Calculated properties

Formula	Space group	Theory	Highest polar longitudinal frequency [cm-1]
ErMnO3	Pnma	r²SCAN+U and HSE06	709
trigonal Ca3TeS2	P-3m1	r²SCAN and r²SCAN+rVV10	321
Cu2InGaTe4	I-4	r²SCAN and r²SCAN+rVV10	207
AgMg2InS4	Cm	r2SCAN	407